{"formula": "TaYMg2O6", "sg": "R3, #146", "xc": "DFT (r2SCAN)", "E_f [eV/atom]": -3.32}
{"formula": "InTi4P3", "sg": "P63/mmc, #194", "xc": "DFT (PBEsol)", "E_f [eV/atom]": -0.99}